Computed values

* clean Si<sub>0.5</sub>Ge<sub>0.5</sub>(001)-(2×1) with a<sub>in</sub>-plane = a_Si (ε = −2.0%), reaction SiH2Cl2(g) → SiHCl2* + H* (dissociative adsorption; SiHCl2 goes to the Si atom and H to the Ge atom) at the two atoms of one dimer (bare Si and bare Ge), periodic surface cell, 2.36 nm²: rev-vdW-DF2//r²SCAN+rVV10 (remark: not checked against measurements; one random arrangement of the alloy) reactant adsorption energy (negative if bound) -0.45 eV, E(product) − E(separated reactants) -1.74 eV